Computed values

The reaction O-SiMe(NMe2)2* + NH3 → O-SiMe(NH2)(NMe2)* + HNMe2 (co-reactant's ligand exchange; following O-H* + SiMe(NMe2)3 → O-SiMe(NMe2)2* + HNMe2; the grafted Si is bonded to one O of the surface) on α-cristobalite SiO2(101) slab with 4.9 single Si–OH groups per square nanometer of surface (1.63 nm² cell) was studied in HSE06-D3(BJ)//r2SCAN+rVV10 with a ωB97M-V cluster correction (remark: not checked against measurements), where its pre-reaction adsorption energy (negative = energetically favorable) equals -0.66 eV, its reaction energy with reactants and products at infinite separation equals 0.05 eV, its reaction energy from isolated reactants to adsorbed products (before desorption) equals -0.33 eV and its energy change on desorption of the product molecule (adsorbed → gas) equals 0.38 eV. Within HSE06, boron-site zinc in c-boron arsenide (charge-state-specific ground-state geometry) (remark: not checked against measurements) is found to have a Fermi level above E_V at which the stable charge state changes between 0 and -1, for a hydrostatic volume change of -1.5% of 0.041 eV, a Fermi level above E_V at which the stable charge state changes between 0 and -1, for a hydrostatic volume change of +1.5% of 0.044 eV, an ε(0/-1) − E_VBM at -2% (001) biaxial strain, lowest-energy orientation of 0.017 eV, a thermodynamic transition level (0/-1) relative to the valence band maximum, uniaxial stress along [110] giving -1% strain, energetically preferred orientation of 0.031 eV and a thermodynamic transition level (0/-1) relative to the valence band maximum, uniaxial stress along [110] giving +1% strain, energetically preferred orientation of 0.021 eV. Within HSE06, a defect pair of a Cl dopant on an O site and a La dopant on a Zr site (ClO–LaZr) in monoclinic zirconia (charge -1, spin 1/2, on the O site with 3 Zr at a mean 2.09 Å, about C1 symmetry, nucleus: O with 4 Zr at 2.11 to 2.38 Å, 2.13 Å from the atom with the most spin) is found to have an isotropic part of the ¹⁷O hyperfine tensor of 2.43 MHz, an anisotropic ¹⁷O hyperfine coupling constant b (A∥ = a + 2b) of -5.99 MHz, a site spin magnetisation (Voronoi-cell integration) of 0.066 electrons and a l = 1 component of the spin population in the atom's PAW sphere of 0.010 electrons. the C(CH)CHCHCHCH ring adsorbed on Hf/N-terminated HfN(100) was studied in rev-vdW-DF2, where its closest C(ads)–Hf(surf) contact equals 2.28 angstrom and its d_max(C-C) within the adsorbate equals 1.47 angstrom. A C atom (bonded to 3 H and C; 2.4 Å above the adsorbate-free surface's top heavy atom) of intact adsorbed acetylacetone (enol) on (0001) face of alpha-phase Al2O3, hydroxylated to 5.1 terminally bound and 5.1 bridge-bonded OH per nm² (coverage 0.73 per nm²) was studied in HSE06 ΔSCF on r2SCAN+rVV10 geometries (remark: not checked against measurements; a bond of the surface opens), where its C 1s binding energy shift relative to C bonded to 3 H and C in gas-phase Hacac (1.49 Å from its heavy neighbor) equals 0.76 eV. Within optB88-vdW//rev-vdW-DF2, the Rh(111) surface step CH3OH(a) → CH2OH(a) + H(a) (1.9 MeCp/nm² preadsorbed) (1.57 nm² cell) (remark: the same calculation in rev-vdW-DF2 missed its lab check on clean surfaces' barriers) is found to have a barrier height from the adsorbed reactant to the transition state of 0.72 eV and a reverse E_a relative to isolated adsorbed products of 0.74 eV. B at the symmetric Σ5 (310)[001] tilt GB in W (bcc) (1.26 solute atoms per nm²) was studied in r2SCAN (remark: this method missed its lab check), where its minimum segregation energy over all sites, relative to the most stable bulk W site (negative if bound) equals -4.27 eV. the first transition state in the aqueous cleavage of the Y-O bond of Y(OH)F(H2O)-OY(OH)2(H2O) (a cluster model of Y2O3) by HCl (3 further explicit waters, etchant at 1 mol/L, its parts already together, a path on which the metal first binds the new group; at this point: Y-Cl forms) was studied in B3LYP-D4/C-PCM, where its entering group–reaction centre–leaving group angle equals 77 deg.